| crystal | symmetry | system | method | remark | result |
|---|---|---|---|---|---|
| bare a-InGaZnO₄ | - | surface Zn atom (bonded to 3 O, and to C of the adsorbate; 1.5 Å below the adsorbate-free surface's top heavy atom) beside intact adsorbed MgCp2, at a coverage of 0.86/nm² | PBEsol ΔSCF on r2SCAN+rVV10 geometries | its lab check passed, but had no case like this; one small patch, and a learned potential made the glass; partly dissociated, with a bond stretched by over 18%; its calibration, in a metal, may not carry over; at best metastable, as a reacted form is lower | EB(Zn 2p3/2) (adsorbate-free surface E_vac = 0, calibrated to one experimental line) 1027.23 eV |
| gas-phase TaF₅ + SiH₃ → TaF₄ + SiH₃F abstraction transition state | - | doublet PES | ωB97X-D3(BJ) | - | imaginary frequency magnitude 160 cm^-1; r(Ta–Si) for the extra bond linking the two reactants 2.77 angstrom; Mayer bond order (MBO) of the additional Ta–Si bond linking the reactants 0.50; Hirshfeld charge of the first reactant fragment -0.13 e; α minus β electron population on the first reactant's atoms 0.53 |
| wurtzite AlN with Li on 2.08% of the cation sites and Ti on 4.17% of the cation sites | - | stress-free, one quasi-random Al45Ti2LiN48 cell | DFT-LDA | - | stiffened longitudinal acoustic velocity along c 10.48 km s⁻¹ |
| tetragonal P42/nmc HfO₂ with Ba substituting 6.25% of the cation sites and charge-compensating vacancies on 3.12% of the O sites | - | εxx = εyy = +2% referred to the polar phase's (001) plane, this phase's own lowest-energy orientation, one SQS realization, Hf₃₀Ba₂O₆₂ | r2SCAN+rVV10 | not checked against measurements; the tetragonal cell is distorted, and is tetragonal only on average | theoretical band gap (counting any defect levels) 4.7 eV |
| zinc-blende Ge₀.₅Si₀.₅ | - | Cu-for-Ge substitution, ordered model, q = -1, without phonon-carrier scattering | r2SCAN + T-matrix and Boltzmann transport | this method missed its lab check on dopants that give free carriers; rough, as its electronic state depends on the k-points; the real, disordered material conducts heat much less well; sensitive to a small gap between the defect's levels | defect density required to reduce the lattice thermal conductivity by 10% at 300 K 5.2e+17 cm⁻³; defect density required to reduce the lattice thermal conductivity by 50% at 300 K 1.4e+19 cm⁻³ |
| amorphous In-Ga-Zn oxide (In:Ga:Zn = 2:1:1) | - | Ga atom (bonded to 4 O; 2.78 Å from the defect) at an O vacancy holding two H (charge 0; as two H on metals; the missing O was bonded to 1 In, 1 Ga and 1 Zn; nearest metals Zn at 1.5 Å, Ga at 2.0 Å, In at 2.2 Å, Ga at 2.8 Å and Zn at 3.7 Å) | HSE06 on r2SCAN geometries | such values missed their lab check; a learned potential made the glass | ⁷¹Ga QCC (C_Q) -22.7 MHz |
| deposition of TiSi₂(s) from TiBr₄(g) and 4 SiH₂I₂(g), releasing 2 SiI₂(g), 4 HBr(g) and 4 HI(g) | - | - | rev-vdW-DF2 | this method missed its lab check, putting depositions too far uphill | electronic energy of reaction 7.97 eV; ΔG at 200 °C with each gas at 1 bar 4.55 eV; ΔG at 300 °C with each gas at 1 bar 3.91 eV; ΔG at 400 °C with each gas at 1 bar 3.28 eV |
| N_O defect in a-In-Ga-Zn-O with a cation ratio of In:Ga:Zn = 1:1:4 | - | O site with original O–Zn bond lengths of 1.94, 1.99, 2.01 and 2.02 Å, EF at the CBM, referenced to ½N₂ and ½O₂ | DD-PBE0 | a learned potential made the glass; not checked against measurements, and a related check on crystals missed; one site in one model; may include the glass's own relaxation; includes a lasting rearrangement of the glass | E_f (q = +1) 5.67 eV |
| the reaction NH2* → NH* + H* on Al/Ir-terminated IrAl(110) | - | - | rev-vdW-DF2 | this method missed its lab check | forward barrier Ea,fwd, referenced to the adsorbed reactant 1.00 eV |
| amorphous Ga-Zn mixed oxide with a molar Ga-to-Zn ratio of 1:1 | - | Zn atom (bonded to 4 O at 1.88 to 2.13 Å), defect-free, melt-quenched sample 1 | HSE06 on r2SCAN geometries | such values missed their lab check; a learned potential made the glass | C_Q(⁶⁷Zn) 26.0 MHz |
| FeSi-type RuSi | - | C at an interstitial site | DD-RSH-CAM | - | distance between C and its nearest neighbor Si in the +2 charge state 1.98 angstrom; distance between C and its nearest neighbor Si in the 0 charge state 1.78 angstrom |
| ion-pair production in the gas phase (e + TiCl₃(OH) → TiCl₃⁺ + OH⁻ + e) | - | - | r2SCAN-D4//ωB97X-D3(BJ) | not checked against measurements | 0 K thermochemical threshold energy 11.63 eV |
| HfZrO4 | P21 | W on Hf's site, an ordered alloy | r²SCAN | - | QTAIM charge of the W atom with the defect in the +2 charge state 3.15 e; QTAIM charge of the W atom with the defect in the +1 charge state 2.84 e; QTAIM charge of the W atom with the defect in the 0 charge state 2.47 e; QTAIM charge of the W atom with the defect in the -1 charge state 2.06 e; QTAIM charge of the W atom with the defect in the -2 charge state 1.72 e; QTAIM charge of the W atom with the defect in the -3 charge state 1.37 e |
| wz-GaN with a cation-site Sc concentration of 41.7% | - | cell and ions relaxed to zero stress, one Ga₂₈Sc₂₀N₄₈ SQS cell, single ferroelectric domain | HSE | the same calculation in r2SCAN+rVV10 missed its lab check | d33 16.5 pm/V; d31 -6.2 pm/V; d15 -2.8 pm/V; d33,f of a substrate-clamped film along the c axis 8.95 pm/V |
| amorphous Al₂O₃ surface with an OH density of 7.2 nm⁻² | - | reaction O-H* + SiH2Cl2 → O-SiH2Cl* + HCl, A = 1.11 nm² per cell | HSE06-D3(BJ)//r2SCAN+rVV10 | not checked against measurements; one patch of a glass that a learned potential made; other bonds change too; the slab has a lower form | reaction energy from the separated reactants to the adsorbed products -1.31 eV; net reaction energy with reactants and products at infinite separation -0.82 eV; gaseous product desorption energy 0.48 eV |
| clean TiN(100) surface | - | tricarbonyl(trimethylenemethane)ruthenium adsorbed on a full inhibitor layer of pyrrole (bound by pyrrole → C4H4N* + ½ H2; 3.9 per nm²), A = 1.78 nm² per cell | rev-vdW-DF2//r2SCAN+rVV10 | not checked against measurements; its electronic state is in doubt | ΔE_ads for the molecularly adsorbed state (negative = stable) -0.80 eV |